DFT results

* beta-tridymite silicon dioxide: PBEsol lattice constant a 5.286 Å, lattice constant c 8.626 Å, density 1.912 g/cm³, mean distance to the nearest neighbour 1.618 Å; vs experiment: a = 5.03, c = 8.22 Å (high-tridymite, hexagonal), density = 2.2 g/cm³ (high tridymite, high-temperature form)